DFT results

Within r2SCAN meta-GGA, the (110) face of NbZr4Ge3 [No. 140] is found to have a specific surface energy of 1.9 J/m2.

Within r2SCAN+rVV10, the (110) face of silicon ditelluride [No. 72] is found to have a specific surface energy of 0.1 J/m2.

Within r2SCAN meta-GGA, the (310) face of Ni12Si [No. 204] is found to have a specific surface energy of 2.1 J/m2.

The (01-11) face of V8CrAgK7Te7O48 [No. 143] (ISPIN = 1) was studied in r2SCAN meta-GGA, where its specific surface energy equals 0.4 J/m2.

Within r2SCAN meta-GGA, the (2-1-12) face of Zr6CN [No. 163] is found to have a specific surface energy of 1.9 J/m2.

Within r2SCAN+U, the (101) face of WAlO4 [No. 14] is found to have a specific surface energy of 1.4 J/m2.

The (02-21) face of silicon oxide phosphate [No. 148] was studied in r2SCAN+rVV10 (remark: perhaps lowered by a distortion), where its specific surface energy equals 1.5 J/m2.

Within r2SCAN meta-GGA, the (010) face of SnZn2SiN4 [No. 31] is found to have a specific surface energy of 1.2 J/m2.

The (210) face of Mg2TeS [No. 33] was studied in r2SCAN+rVV10, where its specific surface energy equals 0.6 J/m2.

Within r2SCAN meta-GGA, the (041) face of Ta2Hf2Y3LaN10 [No. 1] (remark: may be polar) is found to have a specific surface energy of 1.8 J/m2.

The (100) face of Y3PON4 [No. 140] was studied in r2SCAN meta-GGA, where its specific surface energy equals 1.9 J/m2.

Within r2SCAN+rVV10, the (0001) face of AlPtBa [No. 166] is found to have a specific surface energy of 0.3 J/m2.

Within DFT (PBEsol), the (100) face of Si5O4N4 [No. 26] is found to have a specific surface energy of 2.2 J/m2.

Within DFT (PBEsol), the (111) surface of ZrGaAl2 [P4/mmm] is found to have a specific surface energy of 1.0 J/m2.

Within r2SCAN meta-GGA, the (102) surface of SrIrZn [Cmcm] is found to have a specific surface energy of 0.8 J/m2.

Within r2SCAN meta-GGA, the (001) face of Co4Mn3Si [No. 139] is found to have a specific surface energy of 2.3 J/m2.

Within r2SCAN+rVV10, the (112) surface of LiSr4BiTe3 [P4/nmm] is found to have a specific surface energy of 0.6 J/m2.

Within r2SCAN meta-GGA, the (10-11) face of Zr2LaN3 [No. 164] is found to have a specific surface energy of 1.6 J/m2.

The (01-11) face of BeCu7Sc4 [No. 164] was studied in r2SCAN meta-GGA, where its specific surface energy equals 1.6 J/m2.

The (100) surface of LiGaSe2 [Pna21] was studied in r2SCAN meta-GGA, where its specific surface energy equals 0.4 J/m2.

The (12-32) surface of Mg2Ni3Ga [R-3m] (no spin) was studied in r2SCAN meta-GGA, where its specific surface energy equals 1.8 J/m2.

Within r2SCAN meta-GGA, the (010) face of BiNa2SbO6 [No. 34] is found to have a specific surface energy of 1.0 J/m2.

Within DFT (PBEsol), the (221) face of Nb2MnO3 [No. 123] is found to have a specific surface energy of 1.9 J/m2.

The (010) face of Hg2AgBa2RbSe2S2F2 [No. 12] was studied in r2SCAN meta-GGA (remark: may be polar), where its specific surface energy equals 0.7 J/m2.

The (10-10) surface of CaMgPCl [P63mc] was studied in r2SCAN meta-GGA, where its specific surface energy equals 0.6 J/m2.

The (110) surface of Ta3Ru8Al5 [Pm-3m] was studied in r2SCAN meta-GGA, where its specific surface energy equals 2.8 J/m2.

Within r2SCAN meta-GGA, the (110) surface of Pd8Ge [I4/mmm] is found to have a specific surface energy of 1.5 J/m2.

Within r2SCAN+rVV10, the (103) face of PdCs8I6 [No. 123] is found to have a specific surface energy of 0.2 J/m2.

The (114) face of Os4Ta3Li [No. 141] was studied in r2SCAN meta-GGA, where its specific surface energy equals 3.3 J/m2.

The (10-1) surface of Ba11Bi4Te5 [Cc] was studied in r2SCAN+rVV10, where its specific surface energy equals 0.6 J/m2.

The (001) face of ThSc2KTe2 [No. 123] (differently terminated) was studied in r2SCAN meta-GGA, where its specific surface energy equals 0.5 J/m2.

The (10-11) face of V4SiC3 [No. 194] was studied in r2SCAN meta-GGA, where its specific surface energy equals 2.0 J/m2.